DFT results

NaSrVF6 [#149], neutral point defect Na_i, vs. pure elements, 27 atoms/cell | r²SCAN | defect formation enthalpy ΔHf -1.06 eV
La2Au3Al4Ge [#115], neutral point defect Ge_i, vs. pure elements, 30 atoms/cell | r²SCAN | defect formation enthalpy ΔHf 2.32 eV
Ba3SrMg8 [R3m], neutral Mg interstitial, 48-atom cell, from the pure elements | GGA-PBEsol | defect formation enthalpy ΔHf 1.49 eV
LaPdHg [#157], neutral point defect Va_Hg, vs. pure elements, 27 atoms/cell | mBEEF (remark: doubtful: it includes the strain energy of another functional's geometry) | defect formation enthalpy ΔHf 1.58 eV
Rh2NiGa3 [P4/mmm], neutral Rh vacancy, 24-atom cell, from the pure elements | r²SCAN | defect formation enthalpy ΔHf 1.31 eV
Cu2In [#227], neutral point defect B_i, supercell of 24 atoms, under indium-rich conditions | r2SCAN+SOC (remark: doubtful: it includes the strain energy of another functional's geometry) | defect formation enthalpy ΔHf 2.63 eV
Mg6ZnGa [#38], neutral point defect Va_Mg (site 2 of 4), vs. pure elements, 32 atoms/cell | HSE (remark: doubtful: it includes the strain energy of another functional's geometry) | defect formation enthalpy ΔHf 0.46 eV
Sn3Si4C3 [#1], neutral point defect Va_Si (site 3 of 4), vs. pure elements, 30 atoms/cell | GGA-PBEsol (remark: doubtful: a label or description may not fit the structure that was computed) | defect formation enthalpy ΔHf 0.04 eV
MgGa2SnN4 [#6], neutral point defect Va_Ga (site 2 of 2), vs. pure elements, 32 atoms/cell | MS-PBEl (remark: doubtful: it includes the strain energy of another functional's geometry) | defect formation enthalpy ΔHf 6.24 eV
HfPdIn2 [#123], neutral point defect In_Pd, vs. pure elements, 32 atoms/cell | r²SCAN | defect formation enthalpy ΔHf 2.19 eV
Ba2Pd6SiP [#166], neutral point defect Va_Pd, vs. pure elements, 30 atoms/cell | SevenNet-0 (machine-learned potential) | defect formation enthalpy ΔHf 1.07 eV
Ga2NAs [#160], neutral point defect Ga_As, vs. pure elements, 28 atoms/cell | GGA-PBEsol | defect formation enthalpy ΔHf 0.82 eV